DFT results

At the DFT (r2SCAN) level, Sc2Hf3ZrN6 in C2/m shows a real part of the dielectric function at 633 nm of -9.5 and an optical dielectric constant (imaginary part, 633 nm) of 1.3.